Task: estimate the PBEsol result for orthorhombic CaNb₂O₆ (calcium metaniobate) (space group Pbcn).
Answer: incompressibility 101 GPa

Task: estimate the r²SCAN+rVV10 result for Ba2OTe (space group P4/nmm).
Answer: incompressibility 41 GPa

Task: estimate the r²SCAN+rVV10 result for AgCuHgSiS4 (space group Pc).
Answer: incompressibility 74 GPa

Task: estimate the r²SCAN+rVV10 result for orthorhombic Rb₃In₂As₂ (space group Immm).
Answer: incompressibility 23 GPa

Q: What does r²SCAN give for tetragonal Ta₂Au (space group P4₂/mnm)?
A: The incompressibility is 219 GPa.

Task: estimate the r²SCAN result for MgHf2O5 (space group Cmcm).
Answer: incompressibility 161 GPa

Task: estimate the PBEsol result for half-Heusler NiZnSb.
Answer: incompressibility 113 GPa

Q: What does r²SCAN give for cubic ScCo₃C (space group Pm3̄m)?
A: The incompressibility is 174 GPa.

Q: What does r²SCAN give for tetragonal Fe₄Zn₅ (space group I4/mmm)?
A: The incompressibility is 126 GPa.

Q: What does r²SCAN give for rhombohedral Ag₆TcF₁₂ (space group R3̄)?
A: The incompressibility is 59 GPa.

Q: What does r²SCAN give for tetragonal LaAuSb₂ (space group P4/nmm)?
A: The incompressibility is 70 GPa.

Q: What does r²SCAN give for orthorhombic MnCoAs (space group Pnma)?
A: The incompressibility is 90 GPa.

Task: estimate the r²SCAN result for tetragonal Cd₂SbBr (space group I4̄2d).
Answer: incompressibility 28 GPa

Task: estimate the r²SCAN result for hexagonal Ti₂CdC (space group P6₃/mmc).
Answer: incompressibility 124 GPa

Q: What does r²SCAN give for rhombohedral Ag₃Au₂Sn (space group R32)?
A: The incompressibility is 108 GPa.

Q: What does r²SCAN give for orthorhombic Nb₃GeC (space group Cmcm)?
A: The incompressibility is 220 GPa.